First-principles data

compound; symmetry; method; result
In3SeS; P2/m; r2SCAN+SOC; mean atomic volume 26 Å3/atom
Zr2TaN3; C2/m; PET-OMAD-S (machine-learned potential); highest zone-center phonon frequency of the computed cell 561.5 1/cm
stannite Ag2CoSnS4; -; HSE06 hybrid DFT; "unit cell dimension a 5.506 Å; unit-cell parameter c 12.15 Å; ρ_calc 4.702 g/cm³; mean NN distance 2.410 Å; shortest S–neighbor distance in the first coordination shell 2.347 Å; maximum first-shell bond length around sulfur 2.561 Å"
Sb2Se2Te; R3m; HSE06+D3(BJ); calculated electronic band gap 0.4 eV